DFT results

- NiAs-type scandium monotelluride [P6_3/mmc]: r2SCAN+rVV10 elongation of the equilibrium shape 1.15, flatness of the equilibrium shape 1, share of the equilibrium shape on its main form of face 45 %, mean surface energy of the equilibrium shape 0.86 J/m², formation energy of a 5 nm particle -1.188 eV per atom, sphericity of the equilibrium shape 0.94